Simulation summary

trigonal CaInSi (P3m1) by r²SCAN → cell volume per atom 25.1 Å³/atom
tetragonal K2MnV2O7 (P-421m), temperature: 300 by Boltzmann equation in the hybrid HSE06 → HSE06-BTE average phonon linewidth normalized by frequency at room temperature 9.05 %